Q: What does DFT (PBEsol) give for the band of the C-C stretch of CH bonded to two C and Hf (mixed with the bend of CH bonded to two C and Hf; the higher in wavenumber of 2 such; 4 modes per cell) at the reacting site after the step O-H* + HfCp2Cl2 → O-Hf(C5H5)2Cl* + HCl on Q³ α-cristobalite SiO2(101) surface (4.9 SiOH nm⁻²) (lateral cell size 1.6 nm²) (remark: such values missed their lab check in r2SCAN+rVV10; the product may have lower forms)?
A: The intensity-weighted centroid of the harmonic frequencies is 1378 cm^-1.

Q: What does r²SCAN+rVV10 give for the band of the O-H stretch of hydrogen-bonded OH bonded to Ga and In (one mode per cell) at the reacting site before the step O-SiH3* + H2O → O-SiH2(OH)* + H2 (earlier: SiH3(NiPr2) binds at O-H and loses NiPr2 as HNiPr2) on amorphous InGaZnO4 with 6.9 OH/nm² (lateral cell size 1.2 nm²) (remark: such values missed their lab check in r2SCAN+rVV10; one small patch, and a learned potential made the glass)?
A: The vibrational frequency in the harmonic approximation is 3379 cm^-1 and the harmonic freq. (deuterated, H → D) is 2465 cm^-1.

Task: estimate the r²SCAN+rVV10 result for the band of the wag of NH2 bonded to Hf and Si (the lower in wavenumber of 2 such; one mode per cell) at the reacting site before the step N-HfCl2(NH2)* + NH3 → N-HfCl(NH2)2* + HCl (earlier: HfCl4 binds at N-H and loses Cl as HCl, then NH3 replaces the grafted group's Cl with NH2, releasing HCl) on β-Si3N4(0001) (NH2: 6.0 nm⁻², NH: 6.0 nm⁻²) (lateral cell size 1.5 nm²) (remark: such values missed their lab check in r2SCAN+rVV10).
Answer: vibrational frequency in the harmonic approximation 859 cm^-1 and harmonic freq. (deuterated, H → D) 667 cm^-1

Task: estimate the r²SCAN+rVV10 result for a gain peak (mostly the Si-H stretch of SiH bonded to three Si; the highest in wavenumber of 3 such) in the infrared difference spectrum (after less before, reacting groups only, field normal to the surface, 20 cm-1 line width) of the step Si-H* + Ir(acac)3 → Si-Ir(acac)2* + Hacac on Si(100)-(2×1) with the dangling bond of each dimer atom saturated by H (lateral cell size 1.2 nm²) (remark: the product may have lower forms).
Answer: vibrational frequency in the harmonic approximation 2262 cm^-1

Q: What does r²SCAN+rVV10 give for the band of the twist of CH2 bonded to O and Ru (mixed with the rock of CH2 bonded to O and Ru; one mode per cell) at the reacting site after the step OMe* → H2C=O* + H* (earlier: OMe is adsorbed alone) on clean Ru(0001) surface (lateral cell size 1.0 nm²) (remark: such values missed their lab check in r2SCAN+rVV10; the product may have lower forms)?
A: The vibrational frequency in the harmonic approximation is 1172 cm^-1 and the harmonic freq. (deuterated, H → D) is 894 cm^-1.